{"formula": "CsRbSnBr2I4", "sg": "Cm", "xc": "r²SCAN", "remark": "doubtful: it includes the strain energy of another functional's geometry", "energy relative to the composition-weighted average of Cs2SnBr2I4 and Rb2SnBr2I4 in their Imm2 forms [meV per atom]": -0.715}